formula	symmetry	system	theory	remark	result
wurtzite GaN	P63mc	Ir on Ga's site, net spin 2 μB at charge 0 and 3 μB at charge -1	DD-r2SCAN + one-dimensional multiphonon theory with HSE06 coupling	such values missed their lab check badly, and real capture can be far faster	electron capture cross-section σn at room temperature via direct multiphonon emission, defect charge q = 0 before capture 1.7e-15 cm²
monoclinic HfO2	P21/c	interstitial N atom (N(i)), total magnetization (μB): 0 for q = +1, 1 for q = 0, metastable minimum for q = +1	DD-r2SCAN + one-dimensional multiphonon theory with HSE06 coupling	a lower electronic state was found; one vibration describes it poorly; from an extrapolated curve; other routes probably dominate; such values missed their lab check badly, and real capture can be far faster	electron capture cross-section σn at room temperature via direct multiphonon emission, defect charge q = +1 before capture 4.2e-17 cm²
hexagonal La2O3	P-3m1	vacant O site (Va(O)), O site surrounded by 6 La atoms averaging 2.73 Å away, m_tot(q = 0) = 0 μB, m_tot(q = -1) = 1 μB	DD-r2SCAN + one-dimensional multiphonon theory with HSE06 coupling	one charge is never the lowest (negative U); from an extrapolated curve; such values missed their lab check badly, and real capture can be far faster	electron capture cross-section σn at room temperature via direct multiphonon emission, defect charge q = 0 before capture 4.8e-15 cm²
bixbyite In2O3	Ia-3	vacancy of In, on the In site with 6 O neighbours at a mean 2.19 Å, net spin 3 μB at charge +2 and 2 μB at charge +1	HSE06 + one-dimensional multiphonon theory	the same atoms are lower as another defect; the spin is unsure; the host also self-traps holes; the repulsion is overstated; such values missed their lab check badly, and real capture can be far faster	direct nonradiative multiphonon hole capture cross section at room temperature, initial charge state +1 6.5e-22 cm²; direct nonradiative multiphonon hole capture cross section at T = 150 K, initial charge state +1 7.9e-24 cm²; direct nonradiative multiphonon hole capture cross section at T = 450 K, initial charge state +1 5.2e-21 cm²; direct multiphonon hole capture coefficient at room temperature for the defect in charge state +1 3.4e-15 cm³/s; thermal activation energy of σp near 300 K, hole capture by the defect in charge state +1 0.14 eV
4H-SiC	-	vacancy–vacancy defect pair (Va(C)–Va(C)), at the h site of C and the k site of C, spin moment 0 μB in charge state +2 and 1 μB in charge state +1	r2SCAN + one-dimensional multiphonon theory with HSE06 coupling	from an extrapolated curve; other routes probably dominate; such values missed their lab check badly, and real capture can be far faster	electron capture cross-section σn at room temperature via direct multiphonon emission, defect charge q = +2 before capture 3e-20 cm²
rutile GeO2	-	Ti-on-Ge substitution (Ti(Ge)), spin state with total moment 0 μB for defect charge 0 and 1 μB for defect charge -1	HISS + one-dimensional multiphonon theory with HSE06 coupling	such values missed their lab check badly, and real capture can be far faster	electron capture cross-section σn at room temperature via direct multiphonon emission, defect charge q = 0 before capture 1.6e-16 cm²
indium gallium zinc oxide InGaZnO4	P2/m	vacancy–vacancy defect pair (Va(O)–Va(O)), cation-ordered cell, pair of O sites: 3 In + 1 Zn neighbours, average bond length 2.12 Å, and 3 In + 1 Zn neighbours, average bond length 2.12 Å, M = 1 μB at charge +1, M = 0 μB at charge 0, metastable structure in charge state 0	DD-r2SCAN + one-dimensional multiphonon theory with HSE06 coupling	one charge is never the lowest (negative U); other routes probably dominate; such values missed their lab check badly, and real capture can be far faster	electron capture cross-section σn at room temperature via direct multiphonon emission, defect charge q = +1 before capture 8.2e-17 cm²
beta-Si3N4	P63/m	interstitial Ti atom (Ti(i)), total magnetization (μB): 2 for q = 0, 1 for q = -1, metastable minimum for q = -1	HISS + one-dimensional multiphonon theory with HSE06 coupling	one charge is never the lowest (negative U); such values missed their lab check badly, and real capture can be far faster	electron capture cross-section σn at room temperature via direct multiphonon emission, defect charge q = 0 before capture 1.7e-17 cm²
α-quartz SiO2	P3221	interstitial Fe, net spin 3 μB at charge +1 and 4 μB at charge 0, in a metastable form at charge +1	HISS + one-dimensional multiphonon theory with HSE06 coupling	the carrier changes its orbital on the way; one vibration describes it poorly; from an extrapolated curve; other routes probably dominate; such values missed their lab check badly, and real capture can be far faster	electron capture cross-section σn at room temperature via direct multiphonon emission, defect charge q = +1 before capture 2.3e-16 cm²
C	Fd-3m	Ru on C's site, net spin 0 μB at charge 0 and 1 μB at charge -1	HISS + one-dimensional multiphonon theory with HSE06 coupling	from an extrapolated curve; such values missed their lab check badly, and real capture can be far faster	electron capture cross-section σn at room temperature via direct multiphonon emission, defect charge q = 0 before capture 4.3e-16 cm²
indium phosphide InP	-	vacant P site (Va(P)), spin state with total moment 1 μB for defect charge +2 and 0 μB for defect charge +1	HSE06 + one-dimensional multiphonon theory	one charge is never the lowest (negative U); one vibration describes it poorly; such values missed their lab check badly, and real capture can be far faster	direct nonradiative multiphonon hole capture cross section at room temperature, initial charge state +1 1e-18 cm²; direct nonradiative multiphonon hole capture cross section at T = 150 K, initial charge state +1 4.7e-21 cm²; direct nonradiative multiphonon hole capture cross section at T = 450 K, initial charge state +1 6.1e-18 cm²; direct multiphonon hole capture coefficient at room temperature for the defect in charge state +1 1.5e-11 cm³/s; thermal activation energy of σp near 300 K, hole capture by the defect in charge state +1 0.14 eV
Si	-	interstitial Nb atom (Nb(i)), spin state with total moment 2 μB for defect charge +1 and 1 μB for defect charge 0	DD-r2SCAN + one-dimensional multiphonon theory with HSE06 coupling	from an extrapolated curve; other routes probably dominate; such values missed their lab check badly, and real capture can be far faster	electron capture cross-section σn at room temperature via direct multiphonon emission, defect charge q = +1 before capture 5e-22 cm²; direct nonradiative multiphonon hole capture cross section at room temperature, initial charge state 0 9.4e-23 cm²